| Formula | Space group | Case | Method | Remark | Result | measured |
|---|---|---|---|---|---|---|
| Zn3PdGa3Sn2 | P-62m | - | DFT (PBEsol) | - | formation energy -0.07 eV per atom | - |
| orthorhombic ScNaSnS4 | Imma | lattice parameters set to ScAgSnS4 values | DFT (PBEsol) | doubtful | hole effective mass m_h* harmonically averaged over directions 0.538 m_0 | - |
| C46H26Br6N8O12 | P-1 | at 1 GPa | rVV10 | doubtful | hole effective mass m_h* harmonically averaged over directions 4.547 m_0 | - |
| triclinic C6H22Br4N2Sn | P-1 | - | vdW-DF-cx | - | calculated band-gap energy 4.04 eV | - |
| anatase-type zirconium dioxide | I41/amd | - | HSE06@PBE | - | calculated band-gap energy 5.89 eV | ZrO2 (phase not stated): band gap 5.8 eV (indirect) |
| monoclinic Ba2SnIn | Cm | under uniaxial strain of -4.5% in the [100] direction, other dimensions fixed | DFT-LDA | - | N(E) within ~0.2 eV of E_F 0.717 states/eV per atom; average Fermi velocity 3.466 10⁵ m/s | - |
| rhombohedral Fe5Co2Ni | R3m | ε_biax = +1.2% in the (0001) plane | PET-OMat-S (machine-learned potential) | - | E(ε) − E(0) 3.780 meV per atom; mean in-plane stress σ_∥ (positive = tensile) 4.353 GPa | - |
| monoclinic ordered Rb0.5Li1.5S | C2/m | - | TPSSh | - | calculated band-gap energy 4.10 eV | - |
| Mo3Rh2Ni | P-6m2 | - | WC | - | N(E) within ~0.2 eV of E_F 0.972 states/eV per atom | - |
| tetragonal Sr6CSeCl6 | P4/mmm | lattice parameters set to Sr6CTeCl6 values | SevenNet-0 (machine-learned potential) | - | second-order elastic constant C44 11.10 GPa; Poisson's ratio (Voigt–Reuss–Hill average) 0.267; longitudinal sound speed in the polycrystalline material 4.130 km s⁻¹; transverse sound velocity v_t of the polycrystalline aggregate 2.330 km s⁻¹; elastic Debye temperature θ_D 244.1 K | - |
| NaLiSe | Cmme | - | WC | doubtful: it includes the strain energy of another functional's geometry | formation energy -0.99 eV per atom | - |
| orthorhombic MnFePtCo | Imm2 | - | optB88-vdW | doubtful: it includes the strain energy of another functional's geometry | formation energy -0.06 eV per atom | - |
| Al2TeSe4 | C2/m | - | r2SCAN+D3(BJ) | - | average volume per atom 26.3 Å^3/atom | - |
| BeGa2Te4 | I-4 | - | HSE06 hybrid DFT | - | unit cell dimension a 5.840 Å; length of lattice vector c 11.78 Å; ρ 5.449 g/cc; nearest-neighbor distance averaged over all atoms 2.515 Å; shortest Ga–neighbor distance in the first coordination shell 2.635 Å; longest center-to-vertex distance in the Ga coordination polyhedron 2.644 Å | - |
| tetragonal BaIn6Si2 | P4/mmm | - | PET-OMAD-S (machine-learned potential) | - | bulk modulus B_0 43 GPa | - |
| tetragonal Mo2CrRhN | P4/mmm | - | DFT (PBEsol) | without LO-TO splitting | ω_max(Γ) 703 1/cm | - |
| trigonal RbNaRuF6 | P312 | - | DFT (PBEsol) | - | calculated band-gap energy 0.00 eV | - |
| Hf3GaC | Pm-3m | - | LDA (VWN) | - | N(E) within ~0.2 eV of E_F 0.485 states/eV per atom | - |
| triclinic C14H14N4O4 | P-1 | - | rVV10 | without LO-TO splitting | ω_max(Γ) 3132 1/cm | - |
| Be4FeSn | F-43m | - | r2SCAN meta-GGA | - | CBM effective mass 0.18 m_0 | - |
| Mg2Fe3Ga | R-3m | - | BLYP | - | net spin moment 1.00 Bohr magnetons per atom | - |
| tetragonal Fe6Cu3PdMn2 | P4/mmm | - | r2SCAN meta-GGA | - | N(E) within ~0.4 eV of E_F 0.502 states/eV per atom; near-E_F spin polarization -42.34 %; maximum atom-resolved spin moment 3.276 μ_B | - |
| C9H5N | P-1 | - | PBEsol+D3 | - | hole effective mass m_h* harmonically averaged over directions 3.216 m_0 | - |
| antiperovskite tetracobalt nitride | - | +2% [001] uniaxial strain | DFT-LDA | - | average volume per atom 9.8 Å^3/atom | - |